DFT results

Q: What does rev-vdW-DF2 give for AlI adsorbed on Al/Ni-terminated NiAl(110) (remark: this method missed its lab check)?
A: The surface binding energy of the adsorbate, Eb (negative if bound) is -2.42 eV and the energy of formation from Al(s), HI(g) and H2(g) is -1.93 eV.

Q: What does optB88-vdW//rev-vdW-DF2 give for CH2CCH2* on Si-terminated t-WSi2(112) (remark: the same calculation in rev-vdW-DF2 missed its lab check)?
A: The surface binding energy of the adsorbate, Eb (negative if bound) is -1.95 eV and the energy of formation from CH4(g) and H2(g) is 2.69 eV.

Task: estimate the ωB97M-V//r2SCAN+rVV10 result for BuNH2 adsorbed on amorphous SiO2 with 4.1 OH per nm² (adsorbed without dissociation, 0.69/nm²) (remark: the same calculation in r2SCAN+rVV10 missed its lab check; one small patch, and a learned potential made the glass; the surface is metastable, as it has a lower form).
Answer: adsorption energy, negative when adsorption is favourable -1.23 eV

Q: What does RPBE-D3//r2SCAN+rVV10 give for aniline adsorbed on β-Si3N4(0001) with 6.0 F and 6.0 NH per nm² (adsorbed without dissociation, 0.67/nm²) (remark: not checked against measurements)?
A: The adsorption energy, negative when adsorption is favourable is -0.60 eV.

Q: What does r2SCAN+rVV10 give for SiH(NMe2)3 adsorbed on bare Cu(111) (adsorbed without dissociation, 1.14/nm²) (remark: this method missed its lab check)?
A: The adsorption energy, negative when adsorption is favourable is -1.17 eV.

Q: What does RPA@PBEsol//r2SCAN+rVV10 give for CH4 on clean anatase TiO2(101) (adsorbed without dissociation, 0.86/nm²)?
A: The adsorption energy, negative when adsorption is favourable is -0.16 eV.

Q: What does RPBE-D3//r2SCAN+rVV10 give for ZrCp(NMe2)3 adsorbed on amorphous InGaZnO4 with 6.9 OH per nm² (adsorbed without dissociation, 0.86/nm²) (remark: not checked against measurements; one small patch, and a learned potential made the glass; the surface is metastable, as it has a lower form; at best metastable, as a reacted form is lower in r2SCAN+rVV10)?
A: The adsorption energy, negative when adsorption is favourable is -1.16 eV.

Q: What does rev-vdW-DF2 give for AlMe3 adsorbed on TiN(111), with a full layer of F in the places of the next N (adsorbed without dissociation, 1.08/nm²) (remark: not checked against measurements; an idealized termination; counts from the monomer, though the vapour can be largely dimers)?
A: The adsorption energy, negative when adsorption is favourable is -0.42 eV.

Q: What does RPBE-D3//r2SCAN+rVV10 give for SiMe3(NHSiMe3) adsorbed on Si(111), with one CH3 on each top Si atom (adsorbed without dissociation, 0.87/nm²) (remark: not checked against measurements)?
A: The adsorption energy, negative when adsorption is favourable is -0.43 eV.

Q: What does rev-vdW-DF2//r2SCAN+rVV10 give for (benzene)(1,3-cyclohexadiene)ruthenium adsorbed on Si0.5Ge0.5(100)-(2×1), with one H on each dimer atom (adsorbed without dissociation, 0.82/nm²) (remark: not checked against measurements; one random arrangement of the alloy; at best metastable, as a reacted form is lower in r2SCAN+rVV10)?
A: The adsorption energy, negative when adsorption is favourable is -0.55 eV.

Task: estimate the r2SCAN+rVV10 result for tricarbonyl(2,3-dimethylbutadiene)ruthenium adsorbed on bare monoclinic WO3(001) (adsorbed without dissociation, 0.92/nm²) (remark: not checked against measurements).
Answer: adsorption energy, negative when adsorption is favourable -1.09 eV

Task: estimate the RPBE//rev-vdW-DF2 result for SiH4(ads) on Si-terminated TiSi2(111), C54 phase (remark: the same calculation in rev-vdW-DF2 missed its lab check; a pose with a barely broken bond is lower; some starts fell apart, so it may be short-lived).
Answer: surface binding energy of the adsorbate, Eb (negative if bound) 0.10 eV